We ran PBEsol on HSE06 geometries on a Si dangling bond (backed by three Si, a centre of the Pb family) with added F (charge 0; 0.1 Å into the Si from the interface; nearest its centre are F at 0.8 Å, Si at 0.8 Å and Si at 2.6 Å) in a stack of SiO2/Si(110) stack (remark: atoms' shifts narrowly missed their lab check; one small model of the interface) and found that its defect-induced initial-state Si 2p CLS of a single atom at 0.8 Å from the centre of the defect is 0.83 eV, its defect-induced initial-state Si 2p CLS of a single atom at 2.6 Å from the centre of the defect is -0.04 eV, its change in Si 2p binding energy on introducing the defect (initial-state model, 2-atom average at 2.7 Å from the defect centre) is -0.01 eV, its defect-induced initial-state O 1s CLS of a single atom at 2.9 Å from the centre of the defect is -0.04 eV, its defect-induced initial-state O 1s CLS of a single atom at 3.1 Å from the centre of the defect is -0.07 eV and its defect-induced initial-state O 1s CLS of a single atom at 3.2 Å from the centre of the defect is -0.10 eV.